Formula  System  Method  Remark  Lost infrared intensity, normalised to one cell and quoted for a single line of matching height [km/mol]
OH-terminated α-cristobalite SiO2(101) with 4.9 single Si-OH groups per nm²  loss peak (mostly the O-H stretch of OH bonded to Ge) in the infrared difference spectrum (after less before, reacting groups only, field normal to the surface, 20 cm-1 line width) of the step Ge-O-H* + HfCl4 → Ge-O-HfCl3* + HCl (earlier: GeCl4 binds at O-H and loses Cl as HCl, then H2O replaces the grafted group's Cl with OH, releasing HCl (three times)), simulation cell of 1.6 nm²  r²SCAN+rVV10  not checked against measurements; the product may have lower forms  62